DFT results

rev-vdW-DF2 run on the reaction CH3OH* + O* → CH3O* + OH* on Ru(10-15) (remark: this method missed its lab check; the barrier may be too low, as DFT didn't follow the whole path) finished: activation barrier from the separately adsorbed reactants = 0.45 eV
RPBE//rev-vdW-DF2 run on elementary step Rh(CH2CHCH2)2* + O* → Rh(CH2CHCH2)* + CH2CH(CH2)O* on Rh(211) (remark: the path may rise further; a much lower path may exist; only an estimate, as no saddle converged) finished: activation barrier from the separately adsorbed reactants = 2.70 eV
r²SCAN+rVV10//rev-vdW-DF2 run on elementary step HCOOH* + Br* → HCOO* + HBr* on Mo(321) (remark: the same calculation in rev-vdW-DF2 missed its lab check) finished: activation barrier from the separately adsorbed reactants = 1.65 eV